When Mn3CuF8 in P1, No. 1 is calculated with r2SCAN+U, the largest atomic moment is 4.30 μB, the magnetisation is 0.00 T and the lead of parallel spins over the best other order is -28 meV per magnetic atom.

We ran r2SCAN meta-GGA on YMgFe2 in Pmma and found that its largest atomic moment is 2.62 μB, its magnetisation is 0.00 T, its size of the spin polarisation at Fermi level is 0.00 % and its lead of parallel spins over the best other order is -5 meV per magnetic atom.

When FeNi in R-3m is calculated with r2SCAN meta-GGA, the largest atomic moment is 2.91 μB, the magnetisation is 1.83 T, the size of the spin polarisation at Fermi level is 71 % and the lead of parallel spins over the best other order is 83 meV per magnetic atom. In experiments on Fe0.5Ni0.5 (alloy, Fm-3m), the ordered moment is 2.54 μB (single crystal, for Fe, 300 K, disordered, neutron scattering). In experiments on FeNi (Fm-3m), the saturation magnetisation is 1.6 T (300 K, saturation flux density, quasi-static).

We ran optB86b-vdW on Tl2Ti in P-3m1, No. 164 (remark: the magnetic order is undecided) and found that its largest atomic moment is 0.60 μB, its magnetisation is 0.15 T, its size of the spin polarisation at Fermi level is 29 % and its lead of parallel spins over the best other order is 4.7 meV per magnetic atom.